Calculated properties

compound	space group	functional	remark	mean distance between the In site and its first-shell neighbors [angstrom]
In<sub>6</sub>N<sub>2</sub>As<sub>3</sub>Sb	P3m1, trigonal	DFT-LDA	doubtful: the result may have an error that comes from the set-up or the analysis	2.440
In<sub>2</sub>NAs	Pm, monoclinic	DFT (PBEsol)	-	2.303
AuAgIn3	C2	DFT (r2SCAN)	-	2.931
In<sub>5</sub>BN<sub>3</sub>P<sub>3</sub>	Cm, monoclinic	DFT (PBEsol)	-	2.342